Sr2HfTaO6 (P21/c), start: r²SCAN; G0W0 from r2SCAN; quasiparticle renormalization factor Z at EF from G₀W₀ on top of r²SCAN: 0.61; quasiparticle band narrowing at the Fermi energy (G₀W₀ on top of r²SCAN): 7 %; G0W0 occupied bandwidth (r2SCAN starting point): 0.71 eV